Calculated properties

An O atom (bonded to 3 In; 3.66 Å from the defect) at an O vacancy holding one H (charge +1; as H on metal; the missing O was bonded to 2 In and 1 Ga; nearest metals Ga at 1.9 Å, In at 2.1 Å, In at 2.7 Å, In at 3.5 Å and In at 3.6 Å) in InGaZnO4 with an amorphous structure was studied in DFT-r2SCAN (remark: not checked against measurements; a learned potential made the glass; without the cell's charged background, about 0.2 eV higher per unit of positive charge; with the core hole its sign may differ), where its O 1s binding energy shift without final-state effects, relative to the O average in the defect-free film equals -0.37 eV and its initial-state contribution to the O 1s binding energy shift, referenced to the same atom with no defect present equals 0.05 eV.